We ran r2SCAN on a neutral Hg monovacancy in orthorhombic KHg2 (space group Imma) (simulation box of 24 atoms) and found that its mean radial displacement of the defect's first coordination shell (positive outward) is -0.008 Å and its maximum host-atom displacement is 0.096 Å.

When a neutral Sn-on-Ge antisite in Sn3Ge3N8 (space group R-3m) (28-atom cell) is calculated with HSE06@PBE, the calculated widest band gap in the vicinity of the Fermi level is 2.018 eV and the calculated electronic gap between occupied and empty levels is 2.018 eV.

We ran LDA on the monoclinic TiSiN2O (010) surface (space group Cc) (film thickness 8.7 Å) and found that its E_vac − E_CBM is 3.71 eV.

We ran LDA on the tetragonal TiNbN2 (001) surface (space group I4_1/amd) (film thickness 4.3 Å) (remark: doubtful: it includes the strain energy of another functional's geometry) and found that its γ_surf is 1.78 J m⁻².

When the anatase TiO2 (110) surface (film thickness 6.7 Å) is calculated with SevenNet-l3i5+D3(BJ) (machine-learned potential), the γ_surf is 1.55 J m⁻². In experiments on TiO2 (anatase, I41/amd), the mean surface energy is 0.74 J/m² (anhydrous surface).

We ran PBE on a neutral Si monovacancy in trigonal NbSi2 (space group P3_212) (simulation box of 27 atoms) and found that its mean radial displacement of the defect's first coordination shell (positive outward) is -0.025 Å and its maximum host-atom displacement is 0.097 Å.

When the (101) surface of ZnGa2S4 (space group I-42m) (9.3 Å film) is calculated with HSE06+D4, the ionization potential (IP) is 7.01 eV.

We ran MACE-MPA-0 (machine-learned potential) on substitutional B on the Si site in β-Si3N4 (space group P6_3/m) (1 out of 12) and found that its energy of substitution is 2.25 eV.

We ran PBEsol on the monoclinic MgSiO3 (100) surface (space group C2/m) (film thickness 20.7 Å) and found that its γ_surf is 1.13 J m⁻².

We ran PET-OMat-S (machine-learned potential) on rhombohedral Sn5Si2Ge3 (space group R3m) and found that its G_H is 24.97 GPa, its isotropic Young's modulus in the Voigt–Reuss–Hill (VRH) scheme is 63.07 GPa, its c11 is 76.03 GPa, its c12 is 26.15 GPa, its c13 is 25.86 GPa and its c33 is 92.30 GPa.

We ran vdW-DF2 on a neutral O interstitial in Ga3PAs2 (space group P3m1) (under -0.75% of biaxial strain in the (0001) plane ({111} on the underlying cubic axes), 24-atom cell) and found that its calculated widest band gap in the vicinity of the Fermi level is 0.467 eV and its calculated electronic gap between occupied and empty levels is 0.467 eV.

When the rutile SnO2 (101) surface (film thickness 10.8 Å) is calculated with revPBE+D3(BJ) (remark: doubtful: it includes the strain energy of another functional's geometry), the γ_surf is 1.78 J m⁻².

We ran LAK on Bi substituting for Te in Cd2SeTe (space group Pmn21) (12.5% Bi) and found that its total spin moment m_s of the cell is 1 Bohr magnetons and its highest spin magnetic moment among all atomic sites is 0.441 Bohr magnetons.

When triclinic PbSiGe10 (space group P1) is calculated with vdW-DF, the E_form is 0.22 eV per atom.

When ilmenite TiFeO3 (space group R-3) is calculated with HSEsol, the total magnetic moment per atom is 0.80 μB per atom.

When the trigonal Al3P2As (11-20) surface (space group P3m1) (film thickness 7.8 Å) is calculated with PBE+D3(BJ), the ionization potential (IP) is 5.60 eV.

We ran MACE-MPA-0 (machine-learned potential) on monoclinic SnC2Si5 (space group Cm) and found that its K_0 is 98 GPa.

When monoclinic NbVAs4 (space group Cm) is calculated with WC (remark: doubtful: it includes the strain energy of another functional's geometry), the E_form is -0.49 eV per atom.

When a neutral O monovacancy in monteponite (CdO) (simulation box of 32 atoms) is calculated with HSE06, the calculated widest band gap in the vicinity of the Fermi level is 0.844 eV and the calculated electronic gap between occupied and empty levels is 0.844 eV. Experiment gives undoped CdO (rocksalt, Fm-3m) a band gap of 0.84 eV (300 K, indirect).

We ran optB88-vdW on a (100)-oriented film of PdNiGeSi (slab thickness of about 8 Å, indexed in the ordered cell, Ge atoms nearest the surface replaced with Ta) and found that its N(E) within ~0.2 eV of E_F is 0.508 states/eV per atom.

We ran PBEsol on the rhombohedral CuInSe2 (11-20) surface (space group R3m) (film thickness 8.2 Å) and found that its average nearest-neighbour interatomic distance is 2.416 Å, its geometric slab thickness excluding atomic radii is 6.666 Å and its shortest interatomic distance is 2.311 Å.

When monoclinic Hf2PbSi3N8 (space group Pm) is calculated with PBE, the volumetric mass density is 6.588 g/cm³, the average nearest-neighbour interatomic distance is 1.843 Å, the a is 8.130 Å, the unit-cell edge length b is 3.185 Å, the lattice parameter c is 8.296 Å and the conventional unit-cell parameter β is 116.8 degrees.

When a neutral S vacancy in Pb2STe (space group R-3m) (28-atom cell, from the pure elements) is calculated with LDA (remark: doubtful: it includes the strain energy of another functional's geometry), the formation enthalpy is 2.64 eV.

We ran LDA on substitutional In on the Ge site in A15 V3Ge (1 out of 8) (remark: doubtful: it includes the strain energy of another functional's geometry) and found that its energy of substitution is 2.04 eV.

When the face-centered tetragonal In (100) surface (film thickness 13.4 Å) is calculated with r2SCAN, the E_vac − E_F is 4.05 eV. Experiment gives In (I4/mmm) a work function of 4.09 eV (polycrystal, photoelectric effect).

When the orthorhombic TiMo (100) surface (space group Cmmm) (film thickness 7.9 Å) is calculated with PBE, the average nearest-neighbour interatomic distance is 2.603 Å, the geometric slab thickness excluding atomic radii is 6.235 Å and the shortest interatomic distance is 2.554 Å.

We ran PBE on cubic Zr3Ag (space group Pm-3m) and found that its N(E) within ~0.4 eV of E_F is 1.231 states/eV per atom.

We ran PBE+D3(BJ) on a free-standing 2D crystal of rhombohedral Sb2S3 (space group R-3m) (2 layers thick) and found that its E_vac − E_CBM is 5.11 eV.

When hexagonal TiMoN2 (space group P-6) is calculated with PBEsol, the N(E) within ~0.4 eV of E_F is 0.183 states/eV per atom.

When substitutional Al on the Co site in cubic TiNbCo4 (space group F-43m) (1 out of 16) is calculated with r2SCAN+rVV10 (remark: doubtful: it includes the strain energy of another functional's geometry), the energy of substitution is -0.71 eV.

When the rhombohedral Cd2SSe (11-20) surface (space group R-3m) (film thickness 5.9 Å) is calculated with PBE, the γ_surf is 0.60 J m⁻².

We ran PBEsol on monoclinic Te2GeO6 (space group P2_1/c) and found that its shortest interatomic distance is 1.890 Å.